Calculated properties

Compound & System & Theory & Remark & Result \\
\hline
the reaction SiHCl2* → SiHCl* + Cl* on Si-terminated NiSi2(111) & - & rev-vdW-DF2 & this method missed its lab check & activation barrier from the adsorbed reactant 0.71 eV \\
In-Zn-O in the amorphous phase (In:Zn at. ratio 1:5) & O atom (bonded to 1 In and 3 Zn; 3.35 Å from the defect) at an O vacancy (charge +2; the missing O was bonded to 4 Zn; nearest metals Zn at 2.1 Å, Zn at 2.5 Å, Zn at 2.6 Å, Zn at 2.7 Å and Zn at 3.7 Å) & r2SCAN & not checked against measurements; a learned potential made the glass; includes a lasting rearrangement of the glass; without the cell's charged background, about 0.2 eV higher per unit of positive charge; with the core hole its sign may differ & initial-state O 1s binding-energy shift (relative to its element's mean in the defect-free film) 0.77 eV; initial-state O 1s binding-energy shift (relative to the same atom without the defect) 0.47 eV \\
bare (110) face of NiAl & O atom (bonded to H, and to 2 Al and Ni of the surface) of intact adsorbed OH, surface coverage 1.08 nm⁻² & r2SCAN on r2SCAN+rVV10 geometries & - & Bader charge of O (ground state) -1.54 e; Bader charge of O (with the core hole, counting its charge) -1.23 e; adsorbate's gain of Bader electrons with the core hole (which overstates the charge transfer) 0.36 \\
a 5-atom Cu cluster on bare β-Si3N4(0001) & unreacted with the surface & rev-vdW-DF2 & the same calculation in r2SCAN+rVV10 missed its lab check; the program warned about an electronic state; the surface is metastable, as it has a lower form & energy of the heaped or upright form less the flat-lying form 0.28 eV \\